Simulation summary

We ran ωB97M-V//ωB97X-D3(BJ) on gas-phase fragmentation of the Pb(OH)3⁻ anion to Pb(OH)2⁻ and neutral OH (remark: not checked against measurements) and found that its dissociation energy at 0 K is 3.84 eV.
We ran scalar-relativistic r2SCAN on an isolated pair of neutral Ba and Tl atoms (lowest electronic state found, the interaction energy over the bare nuclei's repulsion) (remark: not checked against measurements) and found that its screening function χ at an internuclear separation of 0.9 Å is 0.00823, its screening function χ at an internuclear separation of 1 Å is 0.00580 and its screening function χ at an internuclear separation of 1.1 Å is 0.00412.
When the reaction Si-O + H2O → Si-OH + H-O of one molecule with one Si-O bond in Si44O66 model of amorphous SiOₓ with x = 1.5 (scission of a representative 1.64 Å bond, with 4 O around the attacked silicon and 2 Si subtending 124° at the leaving oxygen) is calculated with rev-vdW-DF2 on r2SCAN+rVV10 geometries (remark: not checked against measurements; the glass is a bond-switching model), the pre-reaction complex (PRC) formation energy from the free gas molecule and the empty glass host is -0.58 eV.
When Te on Ge's site in diamond-cubic Ge (Fd-3m) (charge +2) is calculated with DFT-r2SCAN, the Te–Ge distance to the 4 nearest Ge neighbors is 2.72 Å and the force constant k of the Te–Ge stretch (4 nearest Ge atoms) is 3.5 eV/Å².
We ran transition-state theory on ωB97M-V//r2SCAN+rVV10 on the reaction [C4H10N]* + HfCp(NMe2)3 → NMe2* + [C4H10N]Hf(C5H5)(NMe2)2 (HfCp(NMe2)3 = (cyclopentadienyl)tris(dimethylamido)hafnium) at a full inhibitor layer of butylamine (bound by BuNH2 + OH* → C4H10N* + H2O; 4.2 per nm²), less one molecule per cell, on amorphous HfO2 with 6.7 OH per nm² (1.19 nm² cell, gas at 10 Pa) (remark: not checked against measurements; from a constrained structure, not a true saddle; in the adsorbed product the ligand only bridges to the surface; one patch of a glass that a learned potential made; the constraint may raise the top; with estimated vibrations) and found that its log10(net TOF / s⁻¹) at 150 °C, without competing reactions is -9.1, its log10(net TOF / s⁻¹) at 250 °C, without competing reactions is -8.8 and its log10(net TOF / s⁻¹) at 350 °C, without competing reactions is -8.5.
When gaseous GeCpMe3 (name: (cyclopentadienyl)trimethylgermane) is calculated with binary-encounter-Bethe (BEB) theory on Hartree-Fock orbitals with an ωB97M-V threshold (remark: not checked against measurements), the total electron impact ionisation cross-section at 70 eV is 23.2 Å², the total electron impact ionisation cross-section at 100 eV is 22.3 Å², the total electron impact ionisation cross-section at 200 eV is 17.4 Å², the total electron impact ionisation cross-section at 500 eV is 10.1 Å² and the total electron impact ionisation cross-section at 1000 eV is 6.08 Å².
We ran HSE06 on r2SCAN+rVV10 geometries on a substrate-free ZrO2 film 4 cation layers thick, cut parallel to the (010) plane of the non-polar Pbcn crystal (indexed with a = 5.0 Å, b = 5.6 Å, c = 5.2 Å, no adsorbates) (remark: not checked against measurements) and found that its bulk energy difference ΔE, parent phase minus monoclinic (P21/c) phase is 112.1 meV per cation.
When an O atom (of a hydroxyl; neighbours In at 2.13 Å (which has 6 O), In at 2.18 Å (6 O), In at 2.51 Å (5 O); H at 1.004 Å; 1.0 Å from the defect) at interstitial H (charge -1; as a hydroxyl; nearest metals In at 2.8 Å, In at 2.8 Å, In at 2.9 Å, In at 3.0 Å and In at 3.1 Å) in amorphous In-Ga-Zn-O (In:Ga:Zn = 2:1:1) is calculated with DFT-r2SCAN (remark: not checked against measurements; a learned potential made the glass; it may ionize in a larger cell; metals trap two of the electrons, and in HSE06 such forms are almost never as stable as charge +1; includes a lasting rearrangement of the glass; without the cell's charged background, about 0.2 eV higher per unit of positive charge; with the core hole its sign may differ), the O 1s XPS binding energy shift (initial-state approximation) referenced to the mean of all O sites in the defect-free film is 0.27 eV and the ΔE_B(O 1s, initial state) with respect to the same site in the defect-free cell is -0.02 eV.
We ran PBEsol + Boltzmann transport with a constant mean free path on tetragonal Ta2Se (P4/nmm) (r2SCAN-relaxed structure) (remark: the same calculation in r2SCAN missed its lab check; without dispersion, so weakly bound layers or chains may lie too far apart; the mean Hall coefficient's sign depends on the scattering that is assumed; so anisotropic that a polycrystal's value can lie far from the mean) and found that its normal Hall coefficient at 295 K (low field along a, negative for n-type conduction) is -5.61 ×10⁻¹⁰ m³/C, its low-field ordinary Hall coefficient R_H at 295 K for B ∥ c is -2.07 ×10⁻¹⁰ m³/C and its direction-averaged ordinary low-field Hall coefficient R_H at 295 K (negative for electrons) is -4.43 ×10⁻¹⁰ m³/C.
We ran ωB97M-V//ωB97X-D3(BJ) on the gas-phase ion-pair formation e⁻ + MgH(OMe) → Mg(OMe)⁺ + H⁻ + e⁻ (remark: not checked against measurements) and found that its thermodynamic threshold energy at 0 K is 9.60 eV.
When an isolated neutral I–Lu atom pair (lowest-energy electronic solution found, vs. two non-interacting atoms) is calculated with scalar-relativistic Hartree-Fock (remark: not checked against measurements), the E_int at R = 0.9 Å is 459.6 eV, the E_int at R = 1 Å is 298.6 eV, the E_int at R = 1.1 Å is 199.0 eV, the E_int at R = 1.2 Å is 134.3 eV, the E_int at R = 1.3 Å is 91.80 eV and the E_int at R = 1.4 Å is 64.03 eV.
When gaseous HfCl(NH2)3⁺ (doublet, cation of: triamidochlorohafnium) is calculated with ωB97X-D3(BJ), the zero-point vibrational energy is 2.056 eV.
When a Sn atom (bonded to 4 N, and to 2 Rh of the surface) of intact adsorbed Sn(NMe2)4 on pristine Rh(111) (surface concentration Γ = 1.01 nm⁻²) is calculated with r2SCAN+rVV10 (remark: partly dissociated, with a bond stretched by over 18%; at best metastable, as a reacted form is lower), the Sn-N bond length (min) is 2.07 Å, the longest Sn-N bond distance is 2.44 Å, the length of the Sn-Rh bond to the substrate is 2.71 Å and the height above the topmost non-hydrogen atom of the adsorbate-free surface is 2.4 Å.
When interstitial Cl in diamond cubic Si (Fd-3m) (net spin 0 μB at charge +1 and 1 μB at charge 0) is calculated with DFT-HSE06 (remark: depends on the cell's size; such values missed their lab check), the Franck–Condon relaxation energy in charge state +1 after a vertical transition from charge state 0 is 0.03 eV, the Huang–Rhys factor on the q = +1 potential energy surface, starting from the q = 0 structure is 1.1, the effective phonon energy at charge +1, +1/0 configuration coordinate is 28 meV, the Franck–Condon relaxation energy in charge state 0 after a vertical transition from charge state +1 is 0.02 eV, the Huang–Rhys factor on the q = 0 potential energy surface, starting from the q = +1 structure is 0.96 and the effective phonon energy at charge 0, +1/0 configuration coordinate is 23 meV.
We ran binary-encounter-Bethe (BEB) theory on Hartree-Fock orbitals with an ωB97M-V threshold on gaseous tBuNHNH2 (name: tert-butylhydrazine) (remark: not checked against measurements) and found that its incident electron energy at maximum ionization cross section is 78 eV.
We ran r2SCAN+rVV10 on rescaled PBEsol geometries on the (40-41) surface of Ru (P63/mmc) (unreconstructed, terrace ending in a close pair of planes, vicinal to (10-10), second lowest-energy edge termination in PBEsol, whose least coordinated atom is Ru with 6 neighbours) (remark: not checked against measurements; run without spin, though a magnetic state lies lower) and found that its E_surf is 3.77 J m⁻².